OS3Si2 (C2) was studied in PET-OMAD-S (machine-learned potential) (remark: without LO-TO splitting), where its highest Γ-point phonon frequency equals 942 cm^-1.
ZrN (P-62m) (+2.4% biaxial strain in the (0001) plane, other dimensions held) was studied in HSE06 (remark: without LO-TO splitting), where its highest Γ-point phonon frequency equals 650 cm^-1.